DFT results

## MgCd4SSe4 in Imm2
PET-OMat-S (machine-learned potential) results
lowest zone-center optical phonon frequency (negative if imaginary): 35.89 cm⁻¹

## TiSiO4 in I-4
WC results
theoretical lowest direct bandgap: 4.223 eV

## CuWTi₂ in P4/mmm, No. 123
r²SCAN+rVV10 results
volume per atom: 15.0 A^3/atom

## LaPdGaN in P4/nmm
PET-OMAD-S (machine-learned potential) results
volume per atom: 17.3 A^3/atom

## LaNiON in Pmmm
r²SCAN+rVV10 results
volume per atom: 12.9 A^3/atom

## SnZnPb₂Se₄ in P2/m, No. 10
optPBE-vdW results
formation energy per atom: -0.48 eV atom⁻¹

## BiHgNaF₆ in P3, No. 143
GGA-PBEsol results
remark: without LO-TO splitting
highest phonon wavenumber at q = 0 (without LO–TO splitting): 393 cm⁻¹

## Hg₂Cd₂Se₂STe in Pm, No. 6
DFT-LDA results
volume per atom: 28.4 A^3/atom

## AlCoIrTi in F4̄3m, No. 216
GGA-PBEsol results
magnetic moment per atom: 0.25 μB/atom

## BaFrF₃ in R3c, No. 161
r²SCAN+SOC results
electron effective mass m*: 0.43 m0

## ordered Hf₀.₅Ti₀.₅Nb₄ in Cmmm, No. 65
GGA-PBEsol results
DOS near EF (about ±0.4 eV): 1.450 states/eV per atom
maximum zone-centre phonon frequency ω_max of the modelled cell: 219.9 cm⁻¹
TiNb₄–HfNb₄ mixing energy (Fmmm endmembers as reference): -1.064 meV per atom

## vanadium(V) sulfide in P2₁/m, No. 11, +0.5% (001) biaxial strain
TPSSh results
theoretical lowest direct bandgap: 0.372 eV